Simulation summary

orthorhombic AsS in P212121, O replacing S (site 1 of 2), sublattice concentration 1/16 / HSE06+D3(BJ) (remark: doubtful: it includes the strain energy of another functional's geometry) / energy of substitution: -1.1 eV
tetragonal MgPtZr2 (110) surface in P4mm, 7.0 Å slab / r2SCAN+SOC / calculated band-gap energy: 0.0 eV
cubic AuCu4In in F-43m, neutral vacant Cu site, 24-site supercell / LDA (VWN) / mean density of states in a window of roughly ±0.4 eV centred on EF: 0.335 states/eV per atom
NbPo2H in R3m, sheet, 1 layer / rVV10 / VBM depth below vacuum: 4.5 eV
Sc3Mn2PdGe3 in Amm2, (010) surface, 5.6 Å film / DFT (r2SCAN) (remark: not the ground state) / calculated band-gap energy: 0.0 eV
tetragonal Ag2Cl3Na in I4/mmm / r2SCAN+D4 / volume per atom: 21 Å³ per atom
tetragonal SnTi3 (100) surface in I4/mmm, 8.0 Å slab / WC / mean density of states in a window of roughly ±0.2 eV centred on EF: 1.246 states/eV per atom
Ir8Ru, (110)-oriented film, approximately 12 Å thick, {100} in cubic notation, with cobalt replacing the outermost iridium / HISS / mean density of states in a window of roughly ±0.2 eV centred on EF: 0.368 states/eV per atom / spin polarisation in the vicinity of the Fermi level: -14.18 % / maximum site-projected spin moment: 2.530 μB